Computed values

At the r²SCAN level, a neutral O vacancy in PaVO5 (Pma2) (O-rich) shows a defect formation energy of 1.86 eV. According to r2SCAN+U, a neutral O vacancy defect in NiHfO₃ (R3̄, No. 148) (O-rich) has a defect formation energy of 6.47 eV. At the r²SCAN level, a neutral Ti vacancy defect in Ti₃₃Ge₂Si₁₃ (I422, No. 97) (Ti-rich) shows a defect formation energy of 0.13 eV. At the r²SCAN level, a neutral O vacancy defect in tetragonal CuRh₂O₄ (O-rich) shows a defect formation energy of 2.91 eV. At the r²SCAN level, a neutral O vacancy in Li2Al2W3TeO16 (P1) (O-rich) shows a defect formation energy of 1.93 eV. At the r²SCAN level, a neutral Al vacancy defect in Y₈Al₃N₆ (P3̄m1, No. 164) (Al-rich) shows a defect formation energy of 0.34 eV. According to r²SCAN, a neutral O vacancy defect in PbBe₄HfO₇ (P6₃mc, No. 186) (O-rich) has a defect formation energy of 6.74 eV. At the r²SCAN level, a neutral Fe vacancy in FeNi3Pt2 (Cmmm) (Fe-rich) shows a defect formation energy of 2.09 eV. According to r²SCAN, a neutral O vacancy defect in La₂MnTaO₆ (P2₁/c, No. 14) (O-rich) has a defect formation energy of 5.47 eV. According to r²SCAN, a neutral Ta vacancy defect in Ba₂YTaO₆ (barium yttrium tantalate) (I4/m, No. 87) (Ta-rich) has a defect formation energy of 17.89 eV. According to HSE, a neutral O vacancy in orthorhombic LaInO3 (Pnma) (O-rich) has a defect formation energy of 4.71 eV. According to r2SCANh, a neutral Cd vacancy defect in Cs₄Cd₆OS₇ (P1, No. 1) (Cd-rich) has a defect formation energy of 2.94 eV. At the r2SCAN+U level, a neutral Ni vacancy defect in Ni₃₈TeO₄₀ (Cm, No. 8) (Ni-rich) shows a defect formation energy of 1.07 eV. At the r²SCAN level, a neutral O vacancy defect in Ta₂Te₂O₁₁ (P1̄, No. 2) (O-rich) shows a defect formation energy of 1.69 eV. At the r²SCAN level, a neutral Ru vacancy defect in Sr₂RuH₆ (Fm3̄m, No. 225) (Ru-rich) shows a defect formation energy of 4.27 eV. At the r²SCAN level, a neutral N vacancy defect in CaHfN₂ (R3̄m, No. 166) (N-rich) shows a defect formation energy of 3.61 eV.